Calculations on 6-atom Al nanocluster on ML h-BN (without surface reaction) with rev-vdW-DF2 (remark: the same calculation in r2SCAN+rVV10 missed its lab check) yield an energy of the heaped or upright form less the flat-lying form of -0.57 eV.
Calculations on atomic Cl adsorbed on Mo(110), with half a layer of O in threefold hollows (2×1) (coverage 0.89 per nm²) with vdW-DF2 (remark: not checked against measurements) yield a binding energy to the surface (negative if bound) of -3.25 eV and an adsorption energy with respect to 1/2 Cl2(g) of -2.11 eV.